With r2SCAN+rVV10+SOC, we obtain for Ga6N2P3As (P3m1) (+2% biaxial strain in the (0001) plane) a N(E) within ~0.4 eV of EF of 0.046 states/eV per atom, an E(ε) − E(0) of 9.151 meV/atom and an average in-plane stress (tensile positive) of 4.060 GPa.

Calculations on LaSc2InN (P4/mmm) with HSE06 hybrid DFT yield a N(E) within ~0.4 eV of EF of 0.474 states/eV per atom and a largest normal-mode wavenumber at the simulation cell's Brillouin-zone center of 436.4 cm^-1.

With r2SCAN meta-GGA, we obtain for AgAu2Cu2 (C2/m) a N(E) within ~0.4 eV of EF of 0.269 states/eV per atom, a largest normal-mode wavenumber at the simulation cell's Brillouin-zone center of 179.0 cm^-1 and a mixing energy relative to Au3Cu2 and Ag3Cu2 in the C2/m structure of -30.71 meV/atom.

Calculations on ordered Mg2.5Cd0.5Pt2Au (I4/mmm) with r2SCAN+rVV10 yield a N(E) within ~0.4 eV of EF of 0.238 states/eV per atom.